Computed values

According to HSE06+D3(BJ), an O vacancy near the interface of amorphous Al2O3 on single-layer MoS2 (d = 1.5 Å from interface 1 into a-Al2O3, local coordination 3 × Al) (remark: one site in one model; one charge is only metastable; includes a wider rearrangement of the stack; not converged with the cell's size; a lower structure may be missing; this method missed its lab check) has a (+2/0) charge transition level above the VBM of monolayer MoS2 of 2.86 eV, a depth of the (+2/0) trap level below the conduction band edge of monolayer MoS2 of -0.74 eV, an ε(+2/0) − E_VBM, a-Al2O3 of 3.47 eV and an EC − Et (+2/0, a-Al2O3) of 1.97 eV.